{"compound": "PbZnO2 (lead zinc oxide)", "space_group": "No. 99", "system": "sheet, 1-layer slab", "method": "DFT-LDA", "remark": "doubtful", "electron affinity [eV]": 2.32}
{"compound": "Fe-Ag compound Fe3Ag", "space_group": "No. 221", "method": "DFT-LDA", "net magnetic moment [μB per atom]": 1.88}
{"compound": "Fe4SrBaP3Br3", "space_group": "No. 38", "method": "r²SCAN", "remark": "doubtful: it includes the strain energy of another functional's geometry", "energy of mixing from Ba2Fe4P3Br3 and Sr2Fe4P3Br3 in the Amm2 structure [meV/atom]": -9.591}
{"compound": "TaWO4 (tantalum tungsten oxide)", "space_group": "No. 65", "system": "(100) face, 10.5 Å thick layer", "method": "GGA-PBEsol", "mean distance to the nearest neighbour [Å]": 1.970, "distance between the film's outermost nuclei [Å]": 9.815, "shortest distance between two atoms [Å]": 1.873}